1. a rearranged form of amorphous Al2O3 with F, after adsorbing 7.2 HF per nm², 1.11 nm² cell: RPBE//r2SCAN+rVV10 (remark: a rebuilt layer, which a real surface needn't reach; one patch of a glass that a learned potential made) shift of the vacuum level from the unmodified surface (against the potential deep in the slab) -0.71 eV
2. rhombohedral Bi2Se3 (space group R-3m), interstitial Li: HSE06 distance from the Li atom to its nearest neighbour, Se (charge +1) 2.74 Å
3. C-type Sc2O3, hydrogen interstitial defect, q = -1, point group C3: PBEsol at r2SCAN's lattice mean distance from H to 3 Sc neighbours (for the defect's H, 80-site cell, one k-point) 2.099 Å
4. sublimation 1/2 Ga2(C3H7S)6(s) → GaC9H21S3(g) (C3H7S has SMILES CC(C)[S-]), molecular crystal in P-1, 1 formula unit in the primitive cell, hypothetical structure modelled on the Al analogue, disorder replaced by one ordered configuration: r2SCAN+rVV10//rev-vdW-DF2 (remark: the same calculation in rev-vdW-DF2 missed its lab check on differences between like compounds) sublimation enthalpy at 298 K 143.6 kJ/mol
5. amorphous oxide with a metal composition of In:Ga:Zn = 3:2:1, In atom (bonded to 5 O; 3.74 Å from the defect) at an O vacancy (charge 0; the missing O was bonded to 3 In and 1 Ga; nearest metals In at 1.9 Å, In at 2.1 Å, In at 2.4 Å, Ga at 2.4 Å and Ga at 3.7 Å): LAK on r2SCAN geometries (remark: such values missed their lab check, which had only other elements; a learned potential made the glass; it may ionize in a larger cell; the sign means little, as η is near 1) quadrupole coupling C_Q of ¹¹⁵In -181 MHz
6. Ge on Si's site near the interface of nitrided SiO2 on the polar faces of 4H-SiC, 3.2 Å into 4H-SiC from interface 1, Si face (0001) of 4H-SiC against nitrided SiO2: TASK (remark: one site in one model; shallow levels aren't counted) stable charge across the gap of 4H-SiC 0.00 e
7. m-ZrO2, nitrogen on the oxygen site neighboring hafnium on the zirconium site, charge 0, spin 1/2, on the O site with 3 Zr at a mean 2.09 Å, about C1 symmetry, nucleus: Hf with 6 O at 2.04 to 2.24 Å and 1 N at 2.11 Å, part of the defect, 2.11 Å from the atom with the most spin: PBEsol on HSE06 geometries (remark: this charge is never the stable one; the isotropic part lacks core polarization) isotropic ¹⁷⁷Hf hyperfine coupling a -20.5 MHz, axial ¹⁷⁷Hf hyperfine coupling b (A∥ = a + 2b) -0.64 MHz
8. reaction AlH3(N(CH3)3)* → AlH2(N(CH3)3)* + H* on Al/Co-terminated CoAl(110) precovered with 6.6 Cl per nm², periodic surface cell of 0.91 square nanometres: harmonic transition-state theory on RPBE//rev-vdW-DF2 (remark: the layer rearranges into a higher form than its reference, and a lower one may exist; may be too fast, as any rise to the separated fragments isn't counted) log10 of the forward rate constant in s⁻¹ (200 °C) 12.8, log10 of the forward rate constant in s⁻¹ (300 °C) 12.9, log10 of the forward rate constant in s⁻¹ (400 °C) 13.0, log10 of the reaction probability per collision from the gas (300 °C, if the layer doesn't block it) 0.0
9. bare iridium (111) substrate, band of the symmetric Ir-N stretch of N bonded to two C and two Ir (mixed with the skeletal bend at Si bonded to three C and Ir; one mode per cell) at the reacting site before the step SiMe3* → SiMe2* + Me* (earlier: SiMe3(NMe2) dissociates at its bond to NMe2), slab model with a cell area of 1.0 nm²: r2SCAN+rVV10 (remark: such values missed their lab check in r2SCAN+rVV10) harmonic wavenumber 316 cm-1, harmonic wavenumber with D in place of H 287 cm-1
10. gas-phase dissociative electron attachment e⁻ + GeCl3(SMe) → GeCl2(SMe)⁻ + Cl: CCSD(T)//ωB97X-D3(BJ) (remark: not checked against measurements) thermochemical threshold energy at 0 K 0.46 eV
11. aqueous Ti-O scission with OH⁻ as the etching species (Ti(OH)F2-OTi(OH)3 cluster for TiO2), hydrolysis in 1 M etchant with 3 extra explicit solvent waters: ωB97M-V/SMD//B3LYP-D4 (remark: this method missed its lab check; includes the metal's uptake of water; the metal may hold too few waters; forms with a further bridge, which can be much lower, were left out) electronic energy of the reactant complex relative to the separated reactants -163.8 kJ/mol, electronic energy of the transition state relative to the separated reactants (Ti-O breaks) -130.3 kJ/mol, electronic energy of the product complex relative to the separated reactants -133.1 kJ/mol
12. H abstraction from adsorbed AlH3(N(CH3)3) to give adsorbed AlH2(N(CH3)3) and adsorbed H on Ru(0001) with 9.8 O nm⁻² preadsorbed, periodic surface cell of 1.02 square nanometres: r2SCAN+rVV10//rev-vdW-DF2 (remark: the same calculation in rev-vdW-DF2 missed its lab check on clean surfaces' barriers; the layer rearranges into a higher form than its reference, and a lower one may exist; any barrier to entering the layer is left out) energy of the transition state relative to the gas-phase reactant -3.52 eV